At the r²SCAN level, Cu solute atom in the Σ9 (221)/[1-10] symmetric tilt GB of face-centred cubic Ir (on the most open Ir site of the GB, 1 solute/0.89 nm²) (remark: this method missed its lab check) shows a segregation energy relative to a substitutional site in bulk Ir (negative = favorable segregation) of -0.21 eV.